Simulation summary

Calculations on CsGeI$_2$Br in No. 123 with B3PW91 yield a calculated direct gap E$_g$,dir of 1.510 eV.